Calculated properties

When AgCd$_2$GaTe$_4$ (I$\bar{4}$2m) is calculated with HSE, the theoretical bandgap energy is 1.4 eV.
When mercurous tungstate (C2/c) is calculated with HSE, the net magnetic moment μ is 0.0 Bohr magnetons per atom.
When aluminate sodalite Sr$_4$Al$_6$WO$_{16}$ (I$\bar{4}$3m) is calculated with r²SCAN, the enthalpy of formation is -3.2 eV/atom.
We ran HSE on CaSi$_2$O$_5$ (Pbam) and found that its theoretical bandgap energy is 7.3 eV.
We ran r²SCAN on a (10$\bar{1}$3)-oriented surface of ScHf$_3$N (P3m1) and found that its surface energy is 1.8 J/m^2.
We ran r²SCAN on ZnGa$_3$ON$_3$ (P1) and found that its net magnetic moment μ is 0.0 Bohr magnetons per atom.
When Zr$_3$Al$_4$C$_6$ (R$\bar{3}$m) is calculated with r²SCAN, with independent particles, the film extinction coefficient at 365 nm is 1.31 and the film RI at 365 nm is 2.81.
We ran r²SCAN on Sn2O3 (R-3) and found that its cell volume per atom is 18 Å³ per atom.